r2SCAN+rVV10 predicts that a free-standing (011) film of 8 cation layers cut from polar orthorhombic (Pca21) ZrO2 (polar axis c, with 4 H2O taken up on each face and 1 × (H⁺ taken off on the positive face and H⁺ added on the negative face) per 38 Å² cell) (remark: not checked against measurements) has a ⟨d_M–O⟩ for μ_3-O at the negative polar surface of 2.11 angstrom, an avg. O Bader charge (bound to 3 cations, negative polar face) of -1.31 e, an average cation–OH bond length for 1-fold coordinated OH on the negative polar surface of 2.13 angstrom, a mean Bader charge of OH ligands bound to 1 cation on the face at the negative end of the polarization of -0.68 e, an avg. OH–cation bond length (CN 2, negative polar face) of 2.22 angstrom and a mean atoms-in-molecules (AIM) charge of OH shared by 2 cations on the negatively poled face of -0.71 e.
r2SCAN+rVV10 predicts that a T-phase (P42/nmc) Hf0.5Zr0.5O2 (100) film with 8 layers of metal ions and vacuum on both sides (indices in the a, b, c = 3.6, 3.6, 5.2 Å setting, Hf/Zr alternating plane by plane, after adsorption of 4 H2O per side per 37 Å² cell) (remark: not checked against measurements) has a mean surface M–(μ_3-O) bond distance of 2.08 angstrom, an average Bader charge of surface O_3c of -1.30 e, a ⟨M–OH⟩ bond length for surface OH on 1 metal center of 2.05 angstrom, a ⟨q_Bader⟩ of μ_1-OH at the surface of -0.68 e, an avg. M–OH bond length (surface OH, bound to 3 cations) of 2.31 angstrom and an average Bader charge on surface OH groups coordinated to 3 metal atoms of -0.70 e.
r2SCAN+rVV10 gives a free-standing (111) film of 3 cation layers cut from polar orthorhombic (Pca21) HfO2 (polar axis c, with 4 H2O taken up on each face and 1 × (H⁺ taken off on the positive face and H⁺ added on the negative face) per 45 Å² cell) (remark: not checked against measurements) a ⟨d_M–O⟩ for μ_3-O at the negative polar surface of 2.11 angstrom, an avg. O Bader charge (bound to 3 cations, negative polar face) of -1.32 e, a ⟨d_M–O⟩ for μ_4-O at the negative polar surface of 2.17 angstrom, an avg. O Bader charge (bound to 4 cations, negative polar face) of -1.33 e, an average cation–OH bond length for 1-fold coordinated OH on the negative polar surface of 2.16 angstrom and a mean Bader charge of OH ligands bound to 1 cation on the face at the negative end of the polarization of -0.69 e.
r2SCAN+rVV10 predicts that a free-standing (0001)-cut membrane of corundum-structured Al2O3 (R-3c) comprising 8 cationic layers (reference cell for hkl: 4.8 × 4.8 × 13.0 Å, adsorbate loading per face: 3 H2O per 20 Å²) (remark: not checked against measurements) has a mean surface M–(μ_3-O) bond distance of 1.85 angstrom, an average Bader charge of surface O_3c of -1.63 e, a ⟨M–OH⟩ bond length for surface OH on 1 metal center of 1.93 angstrom, a ⟨q_Bader⟩ of μ_1-OH at the surface of -0.78 e, an avg. M–OH bond length (surface OH, bound to 3 cations) of 1.96 angstrom and an average Bader charge on surface OH groups coordinated to 3 metal atoms of -0.88 e.